Calculated properties

Task: estimate the DFT (LDA) result for the (001) facet of ordered NiGe0.5Si0.5 in P2_1, monoclinic (4.6 Å thick film).
Answer: mean NN distance 2.308 Å, distance between the top and bottom atomic planes of the slab 3.171 Å and minimum atomic pair distance r_min 2.252 Å